First-principles data

tetragonal AgCu2SbS4 (I-42m, no. 121) by HSE06 => enthalpy of formation -0.3 eV/atom
cubic Y-Au-In compound Y2AuIn (Fm-3m, no. 225) by r2SCAN+rVV10 => enthalpy of formation -0.7 eV/atom
tetragonal AgAl3As2Te2 (P-4m2, no. 115) by HSEsol => enthalpy of formation -0.5 eV/atom
hexagonal Li-Ni-Al compound Li3Ni2Al3 (P-62m, no. 189) by r2SCAN => enthalpy of formation -0.4 eV/atom
La7GeP5 (Cmcm) by r2SCAN+rVV10 => enthalpy of formation -1.6 eV/atom
alpha-GeSe (Pnma, no. 62) by vdW-DF-cx => enthalpy of formation -0.2 eV/atom [measured: formation enthalpy = -50.3 kJ/mol (298.15 K, fluorine combustion calorimetry)]
monoclinic CuPdS2 (copper palladium sulfide) (P21/c, no. 14) by r2SCAN => enthalpy of formation -0.1 eV/atom
orthorhombic Na-Ag-Ga compound Na3Ag3Ga8 (Immm, no. 71) by r2SCAN => enthalpy of formation -0.1 eV/atom